Calculated properties

formula & case & theory & remark & result \\
\hline
bis(hexafluoroacetylacetonato)palladium adsorbed on α-cristobalite SiO2(101) with 4.9 single silanols per nm² & coverage 0.61 per nm², intact & HSE06-D3//r2SCAN+rVV10 & the same calculation in r2SCAN+rVV10 missed its lab check & adsorption energy, defined as E(adsorbate/surface) − E(surface) − E(free adsorbate) -1.10 eV \\
an O vacancy in amorphous InGaZnO4 (cooled at 270 K/ps) & 168-atom sample no. 5 & HISS + transition-state theory with r2SCAN prefactors & a learned potential made the glass; not checked against measurements; the highest saddle's energy is only estimated; corrected for the glass's own relaxation; a lower path may be missing & log10 defect diffusivity (cm²/s), 100 °C, EF at conduction band minimum, trapping at q = 0 -30.6; log10 defect diffusivity (cm²/s), 200 °C, EF at conduction band minimum, trapping at q = 0 -24.3; log10 defect diffusivity (cm²/s), 300 °C, EF at conduction band minimum, trapping at q = 0 -20.3; log10 defect diffusivity (cm²/s), 400 °C, EF at conduction band minimum, trapping at q = 0 -17.5 \\
a free-standing (110) film of 5 cation layers cut from cubic (Fm-3m) HfO2 & bare, held to its symmetry & PBEsol on r2SCAN+rVV10 geometries & not checked against measurements & ΔE_bulk of the parent phase relative to the m-phase (P21/c) 203.4 meV per cation \\
the reaction RuO2* → RuO* + O* on Ru(0001) precovered with 5.9 I per nm² & 1.02 nm² cell & harmonic transition-state theory on r2SCAN+rVV10//rev-vdW-DF2 & the same calculation in rev-vdW-DF2 missed its lab check on clean surfaces' barriers; the barrier may be too high, as the path starts above the reactants' lowest state & log10 of the forward rate coefficient in s⁻¹ at 200 °C 10.0; log10 of the forward rate coefficient in s⁻¹ at 300 °C 10.5; log10 of the forward rate coefficient in s⁻¹ at 400 °C 10.9; log10 of the reverse reaction rate per site in s⁻¹ at unit coverages and 300 °C 4.4 \\